{"compound": "AmI2(001)", "space_group": "P2_1/c", "system": "15.2 Å film", "method": "HISS", "E_vac − E_CBM [eV]": 2.3}
{"compound": "InGeS3", "space_group": "P-31m", "system": "sheet, 1 layer", "method": "MS0", "E_vac − E_CBM [eV]": 4.2}
{"compound": "Au2Ag2GaSn7", "space_group": "Cm", "system": "close pair", "method": "r²SCAN", "density of states N(E) averaged over approximately EF ± 0.4 eV [states/eV per atom]": 0.383}
{"compound": "MgZrRh(001)", "space_group": "Pnma", "system": "4.1 Å film", "method": "r²SCAN", "surface energy γ [J/m^2]": 1.9}